Computed values

Q: What does DFT-r2SCAN give for AcMnTeO₆ (space group P3̄1c)?
A: The ΔEf is -2.28 eV/atom.

Task: estimate the DFT-PBEsol result for Ba2ZnMoO6 (space group Fm-3m).
Answer: ΔEf -2.48 eV/atom

Q: What does PET-OMAD-S (machine-learned potential) give for Na₂ZnSnSSe₃ (space group Cm)?
A: The ΔEf is -0.72 eV/atom.

Task: estimate the SG4 result for CaHgSn (space group P6₃/mmc).
Answer: ΔEf -0.54 eV/atom

Q: What does DFT-HSE06 give for Be₂CuScTe₄ (space group I4̄2m)?
A: The ΔEf is -0.61 eV/atom.

Task: estimate the MACE-MPA-0 (machine-learned potential) result for Cd₂Zn₃S₃Te₂ (space group R3m).
Answer: ΔEf -0.59 eV/atom

Q: What does MACE-MPA-0 (machine-learned potential) give for Cu₃CdHfO₆ (space group R3m)?
A: The ΔEf is -1.27 eV/atom.

Q: What does DFT-PBEsol give for K2ScTlF6 (space group R3)?
A: The ΔEf is -3.07 eV/atom.

Task: estimate the MS2 result for TlSbF6 (space group R-3m) (started as R-3m).
Answer: ΔEf -2.18 eV/atom

Q: What does MACE-MPA-0 (machine-learned potential) give for SnPbC₂ (space group P3m1) (remark: doubtful: it includes the strain energy of another functional's geometry)?
A: The ΔEf is 1.16 eV/atom.

Q: What does MACE-MPA-0 (machine-learned potential) give for Zn₅HgO₆ (space group C2/m)?
A: The ΔEf is -1.18 eV/atom.

Task: estimate the DFT-PBEsol result for V₆NO (space group R3̄).
Answer: ΔEf -0.91 eV/atom

Task: estimate the N12 result for YBiCu₂Te₄ (space group P2/m).
Answer: ΔEf -0.45 eV/atom

Task: estimate the DFT-r2SCAN result for BaCu₂P₂ (space group I4/mmm).
Answer: ΔEf -0.64 eV/atom

Task: estimate the SevenNet-0 (machine-learned potential) result for Sc₃VCo₄ (space group R3̄m).
Answer: ΔEf -0.30 eV/atom

Q: What does PET-OMat-S (machine-learned potential) give for CuCo2Al3 (space group I4/mmm)?
A: The ΔEf is -0.46 eV/atom.

Q: What does DFT-PBEsol give for Sn₇Ge₂Si₅ (space group R3m)?
A: The ΔEf is 0.12 eV/atom.

Q: What does rSCAN give for Ga7AlTe8 (space group P3m1) (remark: doubtful: it includes the strain energy of another functional's geometry)?
A: The ΔEf is -0.44 eV/atom.

In the lab, SnCl2 (Pnma) shows a formation enthalpy of -325 kJ/mol (298 K).
Task: estimate the vdW-DF-cx result for tin dichloride (space group P3̄m1).
Answer: ΔEf -1.33 eV/atom

Task: estimate the DFT-PBEsol result for Na₄TeO₅ (space group I4).
Answer: ΔEf -1.53 eV/atom

Task: estimate the rev-vdW-DF2 result for Ru₃Te₄ (space group R3̄m).
Answer: ΔEf 0.07 eV/atom

Task: estimate the DFT-PBEsol result for Cu2ZnGeS4 (space group Ama2).
Answer: ΔEf -0.40 eV/atom

Task: estimate the vdW-DF-C09 result for PtSnMoS₆ (space group P3m1) (remark: doubtful: it includes the strain energy of another functional's geometry).
Answer: ΔEf -0.69 eV/atom

Task: estimate the DFT-PBEsol result for Ta₂NbIr₃Ga₃ (space group Ama2).
Answer: ΔEf -0.58 eV/atom